perovskite-type BaZrO3 in which 1 Ba are replaced by La and 1 Ba by K, per 8 formula units, most stable configuration found, cell and ions fully relaxed, P-4m2 symmetry / r²SCAN+rVV10 (remark: not checked against measurements) / mean bond distance around Ba: 2.914 Å / minimum bond length around Ba: 2.756 Å / CN_eff(Ba): 11.1 / maximum displacement d_max of Ba from its ideal site: 0.04 Å / mean bond distance around K: 2.984 Å / minimum bond length around K: 2.812 Å
8-formula-unit BaTiO3 perovskite supercell with 1 Na substituted for Ba and 1 Ta for Ti, single SQS, zero stress, space group Cm / r²SCAN+rVV10 (remark: not checked against measurements) / mean bond distance around Ba: 2.825 Å / minimum bond length around Ba: 2.737 Å / CN_eff(Ba): 11.9 / maximum displacement d_max of Ba from its ideal site: 0.12 Å / mean bond distance around Na: 2.777 Å / minimum bond length around Na: 2.607 Å